First-principles data

PBEsol on r²SCAN geometries run on single interstitial Mg atom in a-Ti35Al15N50, largest-void insertion with ionic relaxation, mean of the per-site values (remark: not checked against measurements; a learned potential made the glass; an estimate, as the glass settled further at some sites) finished: dissolution energy relative to bulk Mg = -0.25 eV
binary-encounter-Bethe (BEB) theory on G0W0 levels//ωB97X-D3(BJ) run on gaseous Ti(OiPr)3, name: triisopropoxotitanium (remark: not checked against measurements) finished: k_iz (Maxwellian, T_e = 2 eV) = 8.8e-16 m³/s, k_iz (Maxwellian, T_e = 3 eV) = 6.8e-15 m³/s, k_iz (Maxwellian, T_e = 5 eV) = 4.5e-14 m³/s, k_iz (Maxwellian, T_e = 10 eV) = 2.4e-13 m³/s